orthorhombic Pd4Mn2SiGe (No. 38), AFM, alternating (100) planes; DFT-PBEsol; density of states within about 0.4 eV of the Fermi energy 0.461 states/eV per atom; maximum site-projected spin moment 3.770 μB; total energy relative to the ferromagnetically initialized calculation 6.00 meV per Mn atom
HfZn3AlGa2 (C2/c); DFT-r2SCAN; density of states within about 0.4 eV of the Fermi energy 0.260 states/eV per atom; E_rel (reference: C2/m ordering, 67% unlike pairs) 1.338 meV per atom
orthorhombic HgCuAgGeSe4 (No. 40); WC; density of states within about 0.4 eV of the Fermi energy 0.405 states/eV per atom
trigonal Pt2Nb2Se5Te3 (No. 156); HSE06+D3(BJ) (remark: doubtful: the average over energy may be far from the value at the Fermi level itself, and can even change the other way); density of states within about 0.4 eV of the Fermi energy 0.365 states/eV per atom
C14 Co2Ta, +1% (0001) biaxial strain; DFT-r2SCAN; density of states within about 0.4 eV of the Fermi energy 1.358 states/eV per atom; strain-induced change in total energy 3.945 meV per atom; ⟨σ_∥⟩ (tension positive) 4.977 GPa
TiAu4Zn3 (I4/mmm); DFT-r2SCAN; density of states within about 0.4 eV of the Fermi energy 0.392 states/eV per atom; near-E_F spin polarization 10.39 %; maximum site-projected spin moment 0.933 μB
trigonal VTiS2 (No. 164); DFT-r2SCAN; density of states within about 0.4 eV of the Fermi energy 0.708 states/eV per atom; energy relative to the P-31m ordering -0.036 meV per atom
triclinic Mg4TeSeS10 (No. 2); M11-L; density of states within about 0.4 eV of the Fermi energy 0.286 states/eV per atom
tetragonal Au12MoCr2 (No. 87); PBEsol+SOC; density of states within about 0.4 eV of the Fermi energy 0.619 states/eV per atom; maximum site-projected spin moment 3.437 μB; largest magnitude of the atomic orbital moment μ_L 0.070 μB
Y4ZnPdAu2Al8 (Cm), +3% uniaxial strain along [001], other dimensions held; DFT-r2SCAN; density of states within about 0.4 eV of the Fermi energy 0.352 states/eV per atom; strain-induced change in total energy 9.204 meV per atom; tension-positive uniaxial stress 4.946 GPa
tetragonal Ni9FeNb2 (No. 123); HISS; density of states within about 0.4 eV of the Fermi energy 0.452 states/eV per atom; near-E_F spin polarization 4.77 %; maximum site-projected spin moment 3.617 μB
ZrCr6Ge6 (P6/mmm), -2.25% uniaxial strain along [0001]; DFT-PBEsol; density of states within about 0.4 eV of the Fermi energy 0.861 states/eV per atom; strain-induced change in total energy 8.608 meV per atom; tension-positive uniaxial stress -8.951 GPa